Calculated properties

C22H30MgN4O12 in P-1
functional: r2SCAN+rVV10
Bader volume averaged over N sites: 12.8 Å^3
Bader volume averaged over H sites: 4.7 Å^3
Bader volume averaged over Mg sites: 4.6 Å^3
Bader volume averaged over C sites: 8.8 Å^3
Bader volume averaged over O sites: 17.2 Å^3

Zr4Mo2C3P3 in C2/c, monoclinic
functional: r2SCAN meta-GGA
Bader volume averaged over Zr sites: 12.2 Å^3
Bader volume averaged over Mo sites: 13.4 Å^3
Bader volume averaged over C sites: 12.9 Å^3
Bader volume averaged over P sites: 20.1 Å^3

BaSrCa2 in F-43m
functional: r2SCAN meta-GGA
Bader volume averaged over Ba sites: 45.6 Å^3
Bader volume averaged over Sr sites: 39.0 Å^3
Bader volume averaged over Ca sites: 58.4 Å^3

CuNi2S4 in Cmmm, orthorhombic
functional: r2SCAN meta-GGA
Bader volume averaged over Cu sites: 12.9 Å^3
Bader volume averaged over Ni sites: 9.4 Å^3
Bader volume averaged over S sites: 19.3 Å^3

YSc2AlS6 in R3, rhombohedral
functional: r2SCAN meta-GGA
Bader volume averaged over Y sites: 14.4 Å^3
Bader volume averaged over Sc sites: 10.3 Å^3
Bader volume averaged over Al sites: 5.0 Å^3
Bader volume averaged over S sites: 28.7 Å^3

SeIBr in Cm, monoclinic
functional: r2SCAN+rVV10
Bader volume averaged over Se sites: 27.6 Å^3
Bader volume averaged over I sites: 42.6 Å^3
Bader volume averaged over Br sites: 38.6 Å^3

BiNb6S8 in P-3, trigonal
functional: r2SCAN meta-GGA
Bader volume averaged over Bi sites: 29.4 Å^3
Bader volume averaged over Nb sites: 13.3 Å^3
Bader volume averaged over S sites: 20.5 Å^3

ScNbCoRu in P4mm, tetragonal
functional: r2SCAN meta-GGA
Bader volume averaged over Sc sites: 10.4 Å^3
Bader volume averaged over Nb sites: 13.9 Å^3
Bader volume averaged over Co sites: 17.4 Å^3
Bader volume averaged over Ru sites: 21.0 Å^3

Sc3HfIr12 in P4/mmm
functional: r2SCAN meta-GGA
Bader volume averaged over Sc sites: 8.7 Å^3
Bader volume averaged over Hf sites: 10.7 Å^3
Bader volume averaged over Ir sites: 17.1 Å^3

Sr2YZrAs4 in P2/m, monoclinic
functional: r2SCAN+rVV10
Bader volume averaged over Sr sites: 19.2 Å^3
Bader volume averaged over Y sites: 15.6 Å^3
Bader volume averaged over Zr sites: 15.0 Å^3
Bader volume averaged over As sites: 34.9 Å^3

CsPaV2O7 in P4/mmm, tetragonal
functional: r2SCAN meta-GGA
Bader volume averaged over Cs sites: 32.2 Å^3
Bader volume averaged over Pa sites: 14.8 Å^3
Bader volume averaged over V sites: 7.2 Å^3
Bader volume averaged over O sites: 13.0 Å^3

K4CoMo4O15 in P-1, triclinic
functional: r2SCAN+U
Bader volume averaged over K sites: 19.4 Å^3
Bader volume averaged over Co sites: 9.5 Å^3
Bader volume averaged over Mo sites: 10.3 Å^3
Bader volume averaged over O sites: 16.4 Å^3

Y3Co6Al2 in Im-3m
functional: r2SCAN meta-GGA
Bader volume averaged over Y sites: 16.3 Å^3
Bader volume averaged over Co sites: 16.9 Å^3
Bader volume averaged over Al sites: 12.0 Å^3

Ca3HfRh4 in P4/mmm
functional: r2SCAN meta-GGA
Bader volume averaged over Ca sites: 12.6 Å^3
Bader volume averaged over Hf sites: 13.2 Å^3
Bader volume averaged over Rh sites: 25.1 Å^3

Sc5NiIn4 in P4/mmm, tetragonal
functional: r2SCAN meta-GGA
Bader volume averaged over Sc sites: 13.1 Å^3
Bader volume averaged over Ni sites: 22.1 Å^3
Bader volume averaged over In sites: 30.5 Å^3

K4PdP2S8 in P-1, triclinic
functional: r2SCAN+rVV10
Bader volume averaged over K sites: 21.3 Å^3
Bader volume averaged over Pd sites: 19.5 Å^3
Bader volume averaged over P sites: 10.4 Å^3
Bader volume averaged over S sites: 31.8 Å^3